Calculated properties

Pd2AuBi (Fm-3m) by HSE06 => density of states within about 0.4 eV of the Fermi level 0.288 states/eV per atom
Co2GaSn3 (Fmm2) by PET-OMat-S (machine-learned potential) => energy of formation -0.08 eV per atom
HfRhNi4 (F-43m) by optB86b-vdW => density of states within about 0.4 eV of the Fermi level 1.411 states/eV per atom
CuGaSn(11-20) surface (R-3m), slab thickness = 10.7 Å by HSE06 => work function 4.36 eV
Co4Pt5Zn(110) surface (P4/mmm), slab thickness = 5.7 Å by HSE06 (remark: doubtful: it includes the strain energy of another functional's geometry) => surface energy 1.82 J/m²
AgNiS2 (P63/mmc), (11-20) surface, 8.3 Å film by HSE06 (remark: doubtful: it includes the strain energy of another functional's geometry) => surface energy 0.31 J/m²
Cu3AsS4 (I-42m), gold at the copper position (Au_Cu) (site 1 of 2), 1/12 substitution by BEEF-vdW => density of states within about 0.4 eV of the Fermi level 0.240 states/eV per atom
ordered Na0.25Li0.75S (C222) by MACE-MPA-0 (machine-learned potential) => shear modulus (Hill average) 10.27 GPa, Young's modulus (Hill average) 27.56 GPa, highest zone-centre vibration of the computed cell 501.8 cm⁻¹, Poisson's ratio (Hill average) 0.343, longitudinal speed of sound in a polycrystal 5.254 km/s, transverse speed of sound in a polycrystal 2.571 km/s
Ca5MnP4 (Cm) by HSE12s (remark: not the ground state) => net moment 0.50 μB per atom
GeC (P42/mnm) by PBEsol => elastic Debye temperature 661.8 K
Sn5Ge5Si2 (Pm), indium at the germanium position (In_Ge) (next to 1 Ge and 3 Sn), 1/10 substitution by HSE06 => density of states within about 0.4 eV of the Fermi level 0.135 states/eV per atom
Ba4PdP2 (I-42d), Cu substituting for Pd, 1 in 4 by r²SCAN (remark: doubtful) => substitution energy 1.47 eV
CuPN2 (I-42d), Pt substituting for P, 25% Pt by PBEsol (remark: doubtful: the cells may be in different spin or electronic states, so their differences needn't come from the stated change) => calculated widest gap near the Fermi level 1.081 eV, calculated gap between filled and empty levels 0.000 eV
Mg8RuRh3Ir2Au2 (Pm) by optB88-vdW => calculated band gap 0.00 eV
GeSi6C (Amm2), Sb substituting for Ge, 1 in 4 by r2SCAN+SOC => substitution energy 0.91 eV
CuAl2-type FeGe2(100) surface, slab thickness = 5.8 Å by r²SCAN => net moment 0.77 μB per atom